Ge2Si3 in P63/mmc / rMS-RPBEl / ΔEf: 0.40 eV atom⁻¹
NbCoMo₄ in Cmm2, orthorhombic, under biaxial strain of +2.4% in the (001) plane / PET-MAD-S 1.6 (machine-learned potential) / strain energy: 16.44 meV per atom / direction-averaged in-plane stress σip (positive for tension): 7.050 GPa
Cs₂Ag₂HfSe₂S₂ in C2, monoclinic / HSE06 / calculated bandgap: 2.82 eV
Ba₂N₂F in C2/c, monoclinic / PET-MAD-S 1.6 (machine-learned potential) / volume: 21.4 A^3/atom